Calculated properties

Ti<sub>2</sub>MgO<sub>4</sub> [Cmcm] was studied in HSE06 hybrid DFT, where its volume equals 10 Å³/atom.
Mo3Ni2 [C2/m] was studied in r2SCAN meta-GGA, where its volume equals 13 Å³/atom.